Simulation summary

At the PBEsol level, a substitutional manganese impurity at the aluminum site in Al₂NiO₄ (I4₁/amd, no. 141) (site fraction 1/8) shows a cell parameter a of 5.710 angstrom, a c of 8.081 angstrom, an avg. dopant–NN distance (6 neighbors) of 1.920 angstrom and a change in cell volume per atom of 0.315 %.
According to r2SCAN, a substitutional zinc impurity at the arsenic site in Ag₃AsO₄ (P4̄3n, no. 218) (site fraction 1/4) has a cell parameter a of 6.083 angstrom, an avg. dopant–NN distance (4 neighbors) of 1.954 angstrom and a change in cell volume per atom of -2.713 %.
At the r2SCAN level, CuAsSe (Pnma, no. 62) shows a cell parameter a of 11.74 angstrom, a unit-cell edge length b of 3.932 angstrom and a c of 5.570 angstrom.
According to r2SCAN+rVV10, Sc substituting for Zr in ZrTiTe4 (P2/m) (1 in 4) has a cell parameter a of 6.611 angstrom, a unit-cell edge length b of 3.902 angstrom, a c of 6.760 angstrom, an avg. dopant–NN distance (6 neighbors) of 2.884 angstrom and a change in cell volume per atom of -0.062 %.
According to r2SCAN, a substitutional gallium impurity at the silicon site (next to 4 C) in Si₂C (I4̄m2, no. 119) (site fraction 1/20) has a cell parameter a of 3.286 angstrom, a c of 14.58 angstrom, an avg. dopant–NN distance (4 neighbors) of 2.075 angstrom and a change in cell volume per atom of 0.640 %.
According to r2SCAN+rVV10, a substitutional arsenic impurity at the sulfur site (site 2 of 3) in W₃NbS₃Se₅ (Pm, no. 6) (site fraction 1/6) has a cell parameter a of 5.729 angstrom, a unit-cell edge length b of 3.308 angstrom, an avg. dopant–NN distance (3 neighbors) of 2.545 angstrom and a change in cell volume per atom of 0.183 %.
At the r2SCAN level, YZrP2 (R-3m) shows a cell parameter a of 3.851 angstrom, a c of 19.09 angstrom, a ρ of 4.919 g/cc, a mean nearest-neighbour distance of 2.707 angstrom and a min. internuclear distance of 2.679 angstrom.
At the PBEsol level, a (100) film of PdAuAg (about 9 Å thick (on the ordered crystal's own axes)) shows a cell parameter a of 4.897 angstrom, a unit-cell edge length b of 8.479 angstrom, a mean nearest-neighbour distance of 2.778 angstrom and a thickness d from the bottommost to the topmost atom of 7.058 angstrom.
According to r2SCAN, Ga7P6As (Cm) has a cell parameter a of 12.85 angstrom, a unit-cell edge length b of 3.879 angstrom and a c of 11.62 angstrom.
According to HSE06, NiCsC₃N₃S₃ (P2₁/c, no. 14) has a cell parameter a of 5.597 angstrom, a unit-cell edge length b of 13.85 angstrom and a c of 13.39 angstrom.
According to r2SCAN, a substitutional tungsten impurity at the niobium site in Al₄Nb₂Y (I4/mmm, no. 139) (site fraction 1/8) has a cell parameter a of 6.862 angstrom, a c of 5.452 angstrom, an avg. dopant–NN distance (10 neighbors) of 2.782 angstrom and a change in cell volume per atom of -1.040 %.
According to PBEsol, FeMg₂O₄ (I4₁/amd, no. 141) has a cell parameter a of 5.875 angstrom and a c of 8.315 angstrom.